crystal, system, theory, remark, attractive interaction energy with a neighbouring Ta vacancy (negative if repulsive) [eV], vacancy exchange barrier with a neighboring Ta vacancy [eV], vacancy-hop activation energy relative to Ta self-diffusion (migration barrier difference minus binding energy) [eV]
Zr on Ta's site in amorphous Ru37Ta37N26, mean over sites, r²SCAN, not checked against measurements; a learned potential made the glass; only 2 sites gave a value; sites were chosen for an easy hop of the host's atom, -0.13, 1.09, -0.29